Computed values

NiFeLaSi<sub>2</sub> (I-4m2, #119) / r2SCAN + spin-orbit coupling / magnetocrystalline anisotropy K 0.26 MJ/m³ / magnetocrystalline anisotropy (MCA) 0.13 meV per magnetic atom